DFT results

When the band of the bend of OH bonded to Si (the higher in wavenumber of 2 such; one mode per cell) at the reacting site after the step O-H* + SiMe3(OMe) → O-SiMe2(OMe)* + CH4 on a-SiO2 surface at a coverage of 4.1 OH/nm² (supercell cross-section 1.5 nm²) is calculated with rev-vdW-DF2 (remark: not checked against measurements; one small patch, and a learned potential made the glass; the product may have lower forms), the IIR per cell (E ⊥ surface) is 43 km/mol.